Q: What does r2SCAN give for Al diffusing along the (112̄4)[11̄00] STGB of hcp Ru (remark: this method missed its lab check)?
A: The excess energy of Al on a substitutional site over the most favorable Al configuration there is 0.00 eV, the E(Al_Ru + V_Ru pair) − E(most stable Al state there) is 1.37 eV and the relative stability of the Al interstitial/interstitialcy (energy above the lowest-energy Al state there) is 0.45 eV.